r²SCAN+rVV10 predicts that initially bare rutile GeO2(110), after adsorbing 1.9 HF per nm² (1.07 nm² cell) (remark: from a provisional projection; sensitive to the slab's thickness) has a mean F-Ge ICOHP for added F bonded to 1 Ge of -6.92 eV and an average F–Ge ICOBI of added F atoms coordinated to 1 Ge of 0.58.